Simulation summary

InGaZnO4, recoiling O atom, layered, Ga/Zn-ordered structure, axes b < a < c, bonded to 3 In and 1 Zn, 182-atom cell at 0 K, kicked along [-0.74 1 -0.52], 51° from pointing at a bonded neighbour, on a line that passes 0.7 Å from the Ga atom 3.8 Å ahead, one trajectory after a recoil of 17.2 eV by r²SCAN molecular dynamics (remark: may be off, as a trajectory didn't conserve energy well) => distance of the struck atom from its site (at 312.18 fs) 2.30 Å, distance of the struck atom from its site (at 469.68 fs) 2.45 Å